Computed values

r2SCAN+rVV10 predicts that Rb₂SnBr₄ (Cmmm, #65) has a Rb 4p PDOS per atom integrated over occupied states of 6.0, a rubidium 4p band centre (filled states only, valence band top at zero) of -9.97 eV, a Sn 5s PDOS per atom integrated over occupied states of 2.0, a tin 5s band centre (filled states only, valence band top at zero) of -4.79 eV, a Sn 5p PDOS per atom integrated over occupied states of 1.4 and a Br 4p PDOS per atom integrated over occupied states of 5.6.
r2SCAN+U predicts that BaYFe₄O₇ (P2₁, #4) has a Ba 5p PDOS per atom integrated over occupied states of 5.9, a barium 5p band centre (filled states only, valence band top at zero) of -12.58 eV, an Y 4d PDOS per atom integrated over occupied states of 1.2, an yttrium 4d band centre (filled states only, valence band top at zero) of -4.27 eV, a Fe 3d PDOS per atom integrated over occupied states of 6.1 and an iron 3d band centre (filled states only, valence band top at zero) of -4.25 eV.
DFT (r2SCAN) predicts that Hf₂CuAl₃ (R3̄m, #166) has a Hf 5d PDOS per atom integrated over occupied states of 3.2, a normalized first moment of the occupied Hf 5d projected density of states about E_F of -1.77 eV, a Cu 3d PDOS per atom integrated over occupied states of 9.7, a normalized first moment of the occupied Cu 3d projected density of states about E_F of -3.58 eV, an Al 3p PDOS per atom integrated over occupied states of 2.4 and a normalized first moment of the occupied Al 3p projected density of states about E_F of -3.46 eV.
DFT (r2SCAN) predicts that LaTiPt₂Zn (I4̄m2, #119) has a La 5d PDOS per atom integrated over occupied states of 2.2, a normalized first moment of the occupied La 5d projected density of states about E_F of -2.70 eV, a La 4f PDOS per atom integrated over occupied states of 0.2, a normalized first moment of the occupied La 4f projected density of states about E_F of -2.32 eV, a Ti 3d PDOS per atom integrated over occupied states of 2.8 and a normalized first moment of the occupied Ti 3d projected density of states about E_F of -2.13 eV.
DFT (r2SCAN) gives BaCu4Ga2 (I4/mcm) a Ba 5p PDOS per atom integrated over occupied states of 5.9, a normalized first moment of the occupied Ba 5p projected density of states about E_F of -13.59 eV, a Cu 3d PDOS per atom integrated over occupied states of 9.7, a normalized first moment of the occupied Cu 3d projected density of states about E_F of -3.13 eV, a Ga 4s PDOS per atom integrated over occupied states of 1.5 and a normalized first moment of the occupied Ga 4s projected density of states about E_F of -6.43 eV.
DFT (r2SCAN) gives Ba₄YPd₃O₁₂ (R3̄m, #166) a Ba 5p PDOS per atom integrated over occupied states of 5.9, a normalized first moment of the occupied Ba 5p projected density of states about E_F of -11.12 eV, an Y 4d PDOS per atom integrated over occupied states of 1.4, a normalized first moment of the occupied Y 4d projected density of states about E_F of -2.74 eV, a Pd 4d PDOS per atom integrated over occupied states of 7.8 and a normalized first moment of the occupied Pd 4d projected density of states about E_F of -4.00 eV.
DFT (r2SCAN) gives Cr3CoPd12 (P4/mmm) a Cr 3d PDOS per atom integrated over occupied states of 4.8, a normalized first moment of the occupied Cr 3d projected density of states about E_F of -1.84 eV, a Co 3d PDOS per atom integrated over occupied states of 7.5, a normalized first moment of the occupied Co 3d projected density of states about E_F of -2.69 eV, a Pd 4d PDOS per atom integrated over occupied states of 9.3 and a normalized first moment of the occupied Pd 4d projected density of states about E_F of -2.81 eV.
r2SCAN+rVV10 predicts that MnPt2Te6 (C2/m) has a Mn 3d PDOS per atom integrated over occupied states of 5.5, a normalized first moment of the occupied Mn 3d projected density of states about E_F of -3.53 eV, a Pt 5d PDOS per atom integrated over occupied states of 8.8, a normalized first moment of the occupied Pt 5d projected density of states about E_F of -4.24 eV, a Te 5s PDOS per atom integrated over occupied states of 1.9 and a normalized first moment of the occupied Te 5s projected density of states about E_F of -11.62 eV.